Simulation summary

## rhombohedral Sn2Si3CGe4 (#160)
DFT (r2SCAN) results
D(E) averaged from about 0.2 eV below to about 0.2 eV above E_F: 0.099 states/eV per atom